Simulation summary

HSE06-D3(BJ)//r²SCAN+rVV10 gives the reaction GeH4(g) + Cl* → GeH3* + HCl(g) (exchange with a surface group; the two bonds swap partners) at a surface Ge atom on Cl-covered Ge(001)-2×1 (2.56 nm² surface cell) (remark: not checked against measurements) an activation barrier (from the adsorbed state) of 1.38 eV, a transition-state energy (relative to the separated reactants) of 1.20 eV, a reverse barrier (from the adsorbed products) of 1.42 eV and an overall barrier (largest rise from any state to a later one, desorption included) of 1.38 eV.